crystal	case	functional	remark	¹⁷O quadrupolar coupling constant C_Q [MHz]
reduced-density amorphous InGaZnO4 (ρ = 5.53 g cm⁻³)	O atom (bonded to 1 In and 3 Zn; 3.70 Å from the defect) at interstitial H (charge +1; as a hydroxyl; nearest metals Ga at 2.3 Å, Zn at 2.6 Å, Zn at 2.9 Å, Zn at 3.6 Å and Zn at 3.6 Å)	HSE06 on r2SCAN geometries	such values missed their lab check; a learned potential made the glass; includes a lasting rearrangement of the glass	1.72